Compound, Case, Theory, Remark, Hf Bader charge (ground state) [e], Screening charge (electrons gained) on the core-hole atom in bands within roughly 1 eV of E_F
Ti3AlC(001)/m-HfO2(001)/Ti3AlC(001) MIM structure, Hf atom (bonded to 5 O at 2.07 to 2.72 Å and 1 C at 2.20 Å; bonded to the added C; 2.7 Å into the monoclinic HfO2(001) from the electrode's outer plane) at C on O's site (1.5 Å outside the electrode's outer plane) in a stack, DFT-r2SCAN, one small model of the interface; atoms move off their sites; the stack's own moments are left out, 2.27, 0.44